Computed values

| crystal | space group | method | remark | result |
|---|---|---|---|---|
| MgCdIn4Se8 | F-43m | PET-OMAD-S (machine-learned potential) | - | polycrystalline longitudinal sound velocity 3.557 km s⁻¹; shear sound speed (polycrystalline) 1.390 km s⁻¹; θ$_{D}$ from elastic constants 158.3 K |
| trigonal Ag$_{2}$BaO$_{2}$ | P$\bar{3}$m1 | SevenNet-0 (machine-learned potential) | doubtful: it relaxed to a cell whose proportions differ from the given one's by over 8% | polycrystalline shear modulus in the Voigt-Reuss-Hill approximation 8.43 GPa; E$_{VRH}$ 24.31 GPa; C$_{11}$ 109.2 GPa; C$_{12}$ 68.22 GPa; C$_{13}$ 71.78 GPa; C$_{33}$ 65.23 GPa |
| Zr6Al2CO | C2/m | SevenNet-0 (machine-learned potential) | - | average volume per atom 17.7 A^3/atom |
| Cr2AlB2 | Cmmm | PBEsol | - | average volume per atom 9.2 A^3/atom |